With r2SCAN, we obtain for Mg3Ag5 in P4/mmm a volume-specific absorption cross-section σ_abs/V of a small sphere in H₂O (400–700 nm) of 22 μm²/μm³ and a volume-specific absorption cross-section σ_abs/V of a small sphere in H₂O (700–1350 nm) of 1.2 μm²/μm³.
Calculations on Au2GeBi in R3m with r2SCAN yield a volume-specific absorption cross-section σ_abs/V of a small sphere in H₂O (400–700 nm) of 10 μm²/μm³ and a volume-specific absorption cross-section σ_abs/V of a small sphere in H₂O (700–1350 nm) of 2.7 μm²/μm³.
With r2SCAN, we obtain for Ag4Au3Zn in Immm a volume-specific absorption cross-section σ_abs/V of a small sphere in H₂O (400–700 nm) of 38 μm²/μm³ and a volume-specific absorption cross-section σ_abs/V of a small sphere in H₂O (700–1350 nm) of 0.74 μm²/μm³.
With r2SCAN, we obtain for SrLaSn6 in R-3m a volume-specific absorption cross-section σ_abs/V of a small sphere in H₂O (400–700 nm) of 14 μm²/μm³ and a volume-specific absorption cross-section σ_abs/V of a small sphere in H₂O (700–1350 nm) of 3.0 μm²/μm³.
Calculations on CaIr2Si2 in I4/mmm with r2SCAN yield a volume-specific absorption cross-section σ_abs/V of a small sphere in H₂O (400–700 nm) of 20 μm²/μm³ and a volume-specific absorption cross-section σ_abs/V of a small sphere in H₂O (700–1350 nm) of 6.3 μm²/μm³.
Calculations on CaPtP in I41md with r2SCAN yield a volume-specific absorption cross-section σ_abs/V of a small sphere in H₂O (400–700 nm) of 24 μm²/μm³ and a volume-specific absorption cross-section σ_abs/V of a small sphere in H₂O (700–1350 nm) of 9.4 μm²/μm³.
Calculations on YScIn in I4mm with r2SCAN yield a volume-specific absorption cross-section σ_abs/V of a small sphere in H₂O (400–700 nm) of 17 μm²/μm³ and a volume-specific absorption cross-section σ_abs/V of a small sphere in H₂O (700–1350 nm) of 5.6 μm²/μm³.
With r2SCAN, we obtain for Ba2Au6ZnAl in R-3m a volume-specific absorption cross-section σ_abs/V of a small sphere in H₂O (400–700 nm) of 25 μm²/μm³ and a volume-specific absorption cross-section σ_abs/V of a small sphere in H₂O (700–1350 nm) of 5.7 μm²/μm³.